| Crystal | Space group | Method | Remark | Result |
|---|---|---|---|---|
| Ca2Nb2O7 | Cmc21 | r2SCAN | signs depend on the cell's orientation | ionic contribution to the electro-optic coefficient r33 -15.1 pm/V; ionic contribution to the electro-optic coefficient r51 -7.39 pm/V; ionic contribution to the electro-optic coefficient r13 -7.03 pm/V; ionic contribution to the electro-optic coefficient r23 -5.10 pm/V; ionic contribution to the electro-optic coefficient r42 -1.54 pm/V |
| gamma-indium(II) selenide | - | r2SCAN and r2SCAN+rVV10 | signs depend on the cell's orientation | ionic contribution to the electro-optic coefficient r22 -0.13 pm/V; ionic contribution to the electro-optic coefficient r33 0.01 pm/V; ionic contribution to the electro-optic coefficient r51 0.18 pm/V; ionic contribution to the electro-optic coefficient r13 0.06 pm/V |
| Ga₇AlAs₈ | F4̄3m, No. 216 | r2SCAN | signs depend on the cell's orientation | ionic contribution to the electro-optic coefficient r41 -0.93 pm/V |
| CuAuAl2Te4 | I-4 | r2SCAN and r2SCAN+rVV10 | signs depend on the cell's orientation | ionic contribution to the electro-optic coefficient r41 0.79 pm/V; ionic contribution to the electro-optic coefficient r63 0.48 pm/V; ionic contribution to the electro-optic coefficient r13 -0.10 pm/V; ionic contribution to the electro-optic coefficient r51 -0.14 pm/V |
| sodalite-type Li₄Be₃(PO₄)₃Cl | - | r2SCAN | signs depend on the cell's orientation | ionic contribution to the electro-optic coefficient r41 -0.01 pm/V |
| ZnInGaSe₃S | P1, No. 1 | r2SCAN and r2SCAN+rVV10 | signs depend on the cell's orientation | ionic contribution to the electro-optic coefficient r41 -0.76 pm/V; ionic contribution to the electro-optic coefficient r52 -0.74 pm/V; ionic contribution to the electro-optic coefficient r63 -0.29 pm/V; ionic contribution to the electro-optic coefficient r53 0.22 pm/V; ionic contribution to the electro-optic coefficient r11 0.13 pm/V; ionic contribution to the electro-optic coefficient r21 -0.02 pm/V |
| Sr₂MgAs₂ | Cmc2₁, No. 36 | r2SCAN and r2SCAN+rVV10 | signs depend on the cell's orientation | ionic contribution to the electro-optic coefficient r23 1.00 pm/V; ionic contribution to the electro-optic coefficient r42 0.67 pm/V; ionic contribution to the electro-optic coefficient r33 -1.21 pm/V; ionic contribution to the electro-optic coefficient r13 0.56 pm/V; ionic contribution to the electro-optic coefficient r51 0.08 pm/V |
| Ag₃CrO₄F | P4̄3m, No. 215 | r2SCAN | signs depend on the cell's orientation | ionic contribution to the electro-optic coefficient r41 -1.51 pm/V |
| aluminogermanate sodalite Na₄Al₃Ge₃O₁₂Br | - | r2SCAN | signs depend on the cell's orientation | ionic contribution to the electro-optic coefficient r41 -0.07 pm/V |
| La₅InS₈ | I4̄, No. 82 | r2SCAN | signs depend on the cell's orientation | ionic contribution to the electro-optic coefficient r63 -0.14 pm/V; ionic contribution to the electro-optic coefficient r51 -0.37 pm/V; ionic contribution to the electro-optic coefficient r41 0.40 pm/V; ionic contribution to the electro-optic coefficient r13 0.32 pm/V |
| Sr₂MgAsP | Cmc2₁, No. 36 | r2SCAN and r2SCAN+rVV10 | signs depend on the cell's orientation | ionic contribution to the electro-optic coefficient r33 -1.57 pm/V; ionic contribution to the electro-optic coefficient r23 0.84 pm/V; ionic contribution to the electro-optic coefficient r42 0.65 pm/V; ionic contribution to the electro-optic coefficient r13 0.47 pm/V; ionic contribution to the electro-optic coefficient r51 0.08 pm/V |
| half-Heusler ZrRhBi | - | r2SCAN | signs depend on the cell's orientation | ionic contribution to the electro-optic coefficient r41 -1.35 pm/V |
| Ag₂TiTeO₆ | R3, No. 146 | r2SCAN | signs depend on the cell's orientation | ionic contribution to the electro-optic coefficient r22 -3.32 pm/V; ionic contribution to the electro-optic coefficient r33 1.34 pm/V; ionic contribution to the electro-optic coefficient r51 0.92 pm/V; ionic contribution to the electro-optic coefficient r11 0.85 pm/V; ionic contribution to the electro-optic coefficient r41 -0.42 pm/V; ionic contribution to the electro-optic coefficient r13 -0.65 pm/V |
| ZrPtGe | F4̄3m, No. 216 | r2SCAN | signs depend on the cell's orientation | ionic contribution to the electro-optic coefficient r41 -0.69 pm/V |
| CuCdAlS₃ | Cm, No. 8 | r2SCAN | signs depend on the cell's orientation | ionic contribution to the electro-optic coefficient r11 -1.00 pm/V; ionic contribution to the electro-optic coefficient r33 0.41 pm/V; ionic contribution to the electro-optic coefficient r23 -0.42 pm/V; ionic contribution to the electro-optic coefficient r42 -0.90 pm/V; ionic contribution to the electro-optic coefficient r31 0.99 pm/V; ionic contribution to the electro-optic coefficient r13 0.36 pm/V |
| SrLaAsS | R3m, No. 160 | r2SCAN and r2SCAN+rVV10 | signs depend on the cell's orientation | ionic contribution to the electro-optic coefficient r33 -2.16 pm/V; ionic contribution to the electro-optic coefficient r13 -2.79 pm/V; ionic contribution to the electro-optic coefficient r22 0.42 pm/V; ionic contribution to the electro-optic coefficient r51 -1.36 pm/V |
| lanthanum calcium borate | C2, No. 5 | r2SCAN | signs depend on the cell's orientation | ionic contribution to the electro-optic coefficient r12 -0.95 pm/V; ionic contribution to the electro-optic coefficient r61 -0.41 pm/V; ionic contribution to the electro-optic coefficient r43 0.33 pm/V; ionic contribution to the electro-optic coefficient r22 -0.83 pm/V; ionic contribution to the electro-optic coefficient r52 0.35 pm/V; ionic contribution to the electro-optic coefficient r32 0.05 pm/V |
| LaY₇O₁₂ | I2₁2₁2₁, No. 24 | r2SCAN | signs depend on the cell's orientation | ionic contribution to the electro-optic coefficient r52 -0.21 pm/V; ionic contribution to the electro-optic coefficient r63 -0.14 pm/V; ionic contribution to the electro-optic coefficient r41 -0.08 pm/V |
| MgZn7O8 | P3m1 | r2SCAN | signs depend on the cell's orientation | ionic contribution to the electro-optic coefficient r33 -0.04 pm/V; ionic contribution to the electro-optic coefficient r13 -0.37 pm/V; ionic contribution to the electro-optic coefficient r51 -0.10 pm/V; ionic contribution to the electro-optic coefficient r22 -0.12 pm/V |
| InAlN₂ | I4̄2d, No. 122 | r2SCAN | signs depend on the cell's orientation | ionic contribution to the electro-optic coefficient r41 0.94 pm/V; ionic contribution to the electro-optic coefficient r63 0.82 pm/V |
| Zr₃WN₆ | Cmc2₁, No. 36 | r2SCAN | signs depend on the cell's orientation | ionic contribution to the electro-optic coefficient r23 -2.20 pm/V; ionic contribution to the electro-optic coefficient r33 1.93 pm/V; ionic contribution to the electro-optic coefficient r42 -0.63 pm/V; ionic contribution to the electro-optic coefficient r13 -0.60 pm/V; ionic contribution to the electro-optic coefficient r51 -0.35 pm/V |
| BaAg₂GeS₄ | I4̄2m, No. 121 | r2SCAN | signs depend on the cell's orientation | ionic contribution to the electro-optic coefficient r41 1.68 pm/V; ionic contribution to the electro-optic coefficient r63 1.37 pm/V |
| Hf3ZrO8 | P1 | r2SCAN | signs depend on the cell's orientation | ionic contribution to the electro-optic coefficient r32 -6.26 pm/V; ionic contribution to the electro-optic coefficient r22 5.41 pm/V; ionic contribution to the electro-optic coefficient r12 -1.96 pm/V; ionic contribution to the electro-optic coefficient r43 -1.09 pm/V; ionic contribution to the electro-optic coefficient r61 -0.75 pm/V; ionic contribution to the electro-optic coefficient r33 -0.24 pm/V |
| Ba₃GeO₅ | P4̄3m, No. 215 | r2SCAN | signs depend on the cell's orientation | ionic contribution to the electro-optic coefficient r41 -3.49 pm/V |